DFT results

- a-HfSiO (atomic ratio Hf:Si:O = 16.7:16.7:66.7), $\mathrm{Ce_{Hf}}$ defect, averaged over sites, Fermi level at the valence band maximum, referenced to fcc Ce and hcp Hf: DFT (r2SCAN) (remark: the same calculation in HSE06 failed its lab check; a learned potential made the glass) formation energy (charge +1) 0.74 eV, formation energy (charge 0) 0.75 eV
- a-SiNO (atomic ratio Si:N:O = 40:40:20), $\mathrm{Cu_{i}}$ defect, at the VBM, averaged over sites, with fcc copper as the elemental reference: DFT (r2SCAN) (remark: the same calculation in HSE06 failed its lab check in oxides; a learned potential made the glass) formation energy (charge +2) 0.74 eV, formation energy (charge +1) 0.52 eV, formation energy (charge 0) 2.86 eV, formation energy (charge -1) 4.95 eV
- a-HfSiNO (atomic ratio Hf:Si:N:O = 18.2:18.2:18.2:45.5), $\mathrm{F_{N}}$ defect, average over sites, Fermi level at the valence band maximum, referenced to the F$_{2}$ and N$_{2}$ molecules: DFT (r2SCAN) (remark: the same calculation in HSE06 failed its lab check in oxides; a learned potential made the glass) formation energy (charge +2) -5.27 eV, formation energy (charge +1) -2.98 eV, formation energy (charge 0) -1.12 eV, formation energy (charge -1) 2.19 eV
- hydrogenated amorphous silicon, with 10% H, H vacancy, mean over sites, Fermi level at the valence band's top, against H2 molecules: hybrid DFT (HSE06) (remark: this method failed its lab check in oxides; a learned potential made the glass) formation energy (charge +1) -0.20 eV, formation energy (charge 0) 0.33 eV, formation energy (charge -1) 1.06 eV